Calculated properties

Si: silicon with 1 C and 2 N added, and 1 Si removed, structure 59ce4a by PBEsol => energy from the start -0.57 eV
SiO2: α-quartz with 1 B and 2 N added, and 1 O and 1 Si removed, structure 47a353 by PBEsol => energy from the start -1.74 eV
HfO2: monoclinic HfO2 with 1 C and 2 N added, and 2 O removed, structure 61decd by PBEsol => energy from the start -4.00 eV
SiC: 4H-SiC with 2 C added and 1 Si removed, structure 2f59ba by PBEsol => energy from the start -0.01 eV
GaAs: GaAs with 2 N and 1 H added, and 2 As and 1 Ga removed, in charge state −2, structure 2a717a by PBEsol => energy from the start 4.02 eV
BN: monolayer hexagonal BN with 1 B, 1 F and 1 O added, and 2 N removed, structure 1c9273 by PBEsol => energy from the start -0.38 eV